First-principles data

According to r²SCAN, Ni diffusion along the bcc W Σ3[1-10](111) STGB (remark: this method missed its lab check) has a segregation energy from its most stable site in bulk W (negative if bound) of -2.06 eV.